DFT results

melt-quenched amorphous InGaZnO4 (quench rate 270 K/ps), O atom (bonded to 2 In and 1 Ga at 1.87 to 2.20 Å), pristine, quenched model 2 | HSE06 on r2SCAN geometries (remark: such values missed their lab check; a learned potential made the glass) | electric quadrupole coupling constant C_Q of the O-17 nucleus: 6.30 MHz